{"formula": "La1 O12 Y7", "sg": "I2₁2₁2₁, orthorhombic", "xc": "r2SCAN meta-GGA", "static εr": 13.5}
{"formula": "Ga1 Ge1 Sb1 Se1", "sg": "P3m1, trigonal", "xc": "r2SCAN and r2SCAN+rVV10", "static εr": 12.4}
{"formula": "Ga2 Ge1 S1", "sg": "I4̄2d, tetragonal", "xc": "r2SCAN meta-GGA", "static εr": 15.3}
{"formula": "plutonium(III) oxysulfide", "sg": "P3̄m1, trigonal", "xc": "r2SCAN+U and PBEsol+U", "static εr": 21.0}
{"formula": "Co3 Fe1 La4 O12", "sg": "P1̄, triclinic", "xc": "r2SCAN+U and HSE06", "static εr": 26.7}
{"formula": "Ca6 O8 Ru1", "sg": "Fm3̄m, cubic", "xc": "PBEsol+U", "static εr": 12.4}
{"formula": "InSbS4", "sg": "P2/m", "xc": "r2SCAN and r2SCAN+rVV10", "static εr": 14.4}
{"formula": "Ag2ZnGeSe4", "sg": "I-4", "xc": "r2SCAN meta-GGA", "static εr": 11.2}
{"formula": "F1 Se2", "sg": "P1, triclinic", "xc": "r2SCAN and r2SCAN+rVV10", "static εr": 13.1}
{"formula": "lanthanum dioxymonocyanamide", "sg": "P6₃/mmc, hexagonal", "xc": "r2SCAN meta-GGA", "static εr": 13.1}
{"formula": "K2Mn(SeO4)2·2H2O", "sg": "P-1", "xc": "r2SCAN+U and HSE06", "static εr": 6.3}
{"formula": "Al1 Cr5 Se8", "sg": "F4̄3m, cubic", "xc": "r2SCAN and HSE06", "static εr": 14.1}
{"formula": "CdI2-type platinum dioxide", "xc": "r2SCAN and r2SCAN+rVV10", "static εr": 10.3}
{"formula": "MnZrF6·5H2O", "sg": "C2", "xc": "r2SCAN+U+rVV10 and HSE06", "static εr": 6.8}
{"formula": "O6 Sr2 W1 Y1", "sg": "C2/m, monoclinic", "xc": "r2SCAN+U and HSE06", "static εr": 26.2}
{"formula": "Pd2OF3", "sg": "Pm", "xc": "PBEsol+U", "static εr": 12.6}
{"formula": "silver(I) arsenate", "sg": "R3c, rhombohedral", "xc": "r2SCAN meta-GGA", "static εr": 16.8}
{"formula": "rubidium guanidinate", "sg": "Pnma, orthorhombic", "xc": "r2SCAN and r2SCAN+rVV10", "static εr": 6.8}
{"formula": "Co1 N1 Se1", "sg": "C2/m, monoclinic", "xc": "r2SCAN+U+rVV10 and HSE06", "static εr": 7.2}
{"formula": "B4 O8 Th1", "sg": "C2/c, monoclinic", "xc": "r2SCAN meta-GGA", "static εr": 13.0}
{"formula": "Al2SbP", "sg": "I-42d", "xc": "r2SCAN and r2SCAN+rVV10", "static εr": 10.9}
{"formula": "FeN", "sg": "F-43m", "xc": "PBEsol+U", "static εr": 21.9}
{"formula": "Bi1 K2 Mo1 O8 P1", "sg": "Ibca, orthorhombic", "xc": "r2SCAN meta-GGA", "static εr": 14.5}
{"formula": "Ba2 Ca1 O6 Se1", "sg": "Fm3̄m, cubic", "xc": "r2SCAN meta-GGA", "static εr": 15.0}
{"formula": "C₂H₃InO₅", "sg": "I4̄2d, tetragonal", "xc": "r2SCAN and r2SCAN+rVV10", "static εr": 5.7}
{"formula": "Cl6 K2 Pu1", "sg": "P1̄, triclinic", "xc": "r2SCAN+rVV10 and HSE06", "static εr": 6.2}
{"formula": "cadmium chloride", "sg": "R3̄m, rhombohedral", "xc": "r2SCAN and r2SCAN+rVV10", "static εr": 6.4}
{"formula": "andalusite (Al₂SiO₅)", "measured": "static permittivity 6.9 (andalusite, 298 K)", "xc": "r2SCAN meta-GGA", "static εr": 7.0}
{"formula": "scandium(III) selenide", "sg": "C2/m, monoclinic", "xc": "r2SCAN meta-GGA", "static εr": 22.6}
{"formula": "CaNi(AsO4)(OH)", "sg": "P212121", "xc": "r2SCAN+U and HSE06", "static εr": 8.7}
{"formula": "C10H20CaN2O8S2", "sg": "P-1", "xc": "r2SCAN and r2SCAN+rVV10", "static εr": 3.9}
{"formula": "BaSnSi2O6", "sg": "Cmcm", "xc": "r2SCAN meta-GGA", "static εr": 9.2}